Calculated properties

Q: What does PBEsol give for W$_2$Mo$_2$CrN$_5$ (P-6m2, no. 187) (P3m1-ordered, unlike-pair fraction 18%)?
A: The density of states N(E) averaged over approximately E$_F$ ± 0.4 eV is 0.612 states/eV per atom and the E$_{rel}$ (reference: P3m1 ordering, 9% unlike pairs) is 7.426 meV atom⁻¹.

Task: estimate the MACE-MPA-0 (machine-learned potential) result for V$_2$Cu$_3$Pd$_3$ (Fmmm, no. 69).
Answer: formation energy from the elements -0.02 eV per atom

Task: estimate the r2SCAN-L result for Cu$_5$Zn$_4$In (P4/mmm, no. 123).
Answer: density of states N(E) averaged over approximately E$_F$ ± 0.2 eV 0.228 states/eV per atom

Q: What does PBEsol give for Hf6Bi2As (P-62m)?
A: The average volume per atom is 21.2 Å^3/atom.

Q: What does Stillinger-Weber (force field) give for Hg3S2Se (R3m)?
A: The shear modulus (VRH average) is 22.21 GPa, the VRH Young's modulus is 59.55 GPa, the elastic stiffness constant C$_{11}$ is 94.01 GPa, the elastic stiffness constant C$_{12}$ is 49.06 GPa, the elastic stiffness constant C$_{13}$ is 44.28 GPa and the elastic stiffness constant C$_{33}$ is 97.93 GPa.

Q: What does AM05 give for ScAuSn (P-62m, no. 189) (remark: doubtful: it includes the strain energy of another functional's geometry)?
A: The formation energy from the elements is -0.65 eV per atom.

Q: What does rev-vdW-DF2 give for HfPt$_2$Se$_5$Te (P3m1, no. 156) (+1.5% isotropic strain within the (0001) plane)?
A: The density of states N(E) averaged over approximately E$_F$ ± 0.2 eV is 0.159 states/eV per atom.

Task: estimate the r2SCAN result for Sn$_2$LaTaO$_6$ (R-3, no. 148).
Answer: formation energy from the elements -2.50 eV per atom

Q: What does LDA give for Co$_5$Al$_3$ (P3m1, no. 156)?
A: The net spin moment is 0.66 μB/atom.

Task: estimate the r2SCAN result for ordered PbS$_{0.625}$Se$_{0.125}$Te$_{0.25}$ (P2/m, no. 10) (uniaxial [001] strain of +4.5%).
Answer: average volume per atom 29.4 Å^3/atom

Task: estimate the HSE06+D3(BJ) result for C$_7$H$_3$BrN$_4$ (P2$_1$, no. 4) (under 1.5 GPa).
Answer: electron band mass 2.79 m0

Task: estimate the HSE06 result for AuTaBr6 (R-3) (remark: doubtful: it includes the strain energy of another functional's geometry).
Answer: formation energy from the elements -0.76 eV per atom